Calculated properties

DFT-r2SCAN run on low-density amorphous InGaZnO₄ (5.24 g/cm³), O atom (bonded to 1 In, 1 Ga and 1 Zn; 3.80 Å from the defect) at an O vacancy holding two H (charge +2; as one H on metal and a hydroxyl; the missing O was bonded to 2 In and 2 Zn; nearest metals Zn at 1.9 Å, Zn at 2.0 Å, In at 2.3 Å, In at 2.7 Å and Ga at 3.5 Å) (remark: such values missed their lab check; a learned potential made the glass) finished: quadrupole coupling C_Q of ¹⁷O = 5.63 MHz, field-gradient asymmetry η = 0.35